Computed values

Task: estimate the DFT-r2SCAN result for SrAl2(PO4)2F2 [#19].
Answer: mean onsite force constant of the strontium atoms 117 N/m, mean onsite force constant of the aluminum atoms 345 N/m, mean onsite force constant of the phosphorus atoms 1048 N/m, mean onsite force constant of the oxygen atoms 376 N/m and mean onsite force constant of the fluorine atoms 182 N/m

Task: estimate the r²SCAN+U result for LaFe2SnO6 [#1].
Answer: mean onsite force constant of the lanthanum atoms 185 N/m, mean onsite force constant of the iron atoms 200 N/m, mean onsite force constant of the tin atoms 384 N/m and mean onsite force constant of the oxygen atoms 177 N/m

Task: estimate the DFT-r2SCAN result for ZrFe6Ge6 [P6/mmm].
Answer: mean onsite force constant of the zirconium atoms 155 N/m, mean onsite force constant of the iron atoms 169 N/m and mean onsite force constant of the germanium atoms 137 N/m

Task: estimate the DFT-r2SCAN result for YAu2(SO4)4 [#12].
Answer: mean onsite force constant of the yttrium atoms 145 N/m, mean onsite force constant of the gold atoms 349 N/m, mean onsite force constant of the sulfur atoms 1189 N/m and mean onsite force constant of the oxygen atoms 371 N/m

Task: estimate the r²SCAN+rVV10 result for Ba6Te5Se [C2/m].
Answer: mean onsite force constant of the barium atoms 60 N/m, mean onsite force constant of the tellurium atoms 58 N/m and mean onsite force constant of the selenium atoms 46 N/m

Q: What does r²SCAN+rVV10 give for ordered In0.75Ga0.25Sb [#121]?
A: The mean onsite force constant of the indium atoms is 113 N/m, the mean onsite force constant of the gallium atoms is 118 N/m and the mean onsite force constant of the antimony atoms is 136 N/m.

Q: What does r²SCAN+U give for CuFe2(AsO4)2(OH)2 [#2]?
A: The mean onsite force constant of the copper atoms is 230 N/m, the mean onsite force constant of the iron atoms is 261 N/m, the mean onsite force constant of the hydrogen atoms is 265 N/m, the mean onsite force constant of the arsenic atoms is 753 N/m and the mean onsite force constant of the oxygen atoms is 296 N/m.

Q: What does r²SCAN+rVV10 give for ZnIn2Te2Se2 [#5]?
A: The mean onsite force constant of the zinc atoms is 84 N/m, the mean onsite force constant of the indium atoms is 128 N/m, the mean onsite force constant of the tellurium atoms is 111 N/m and the mean onsite force constant of the selenium atoms is 108 N/m.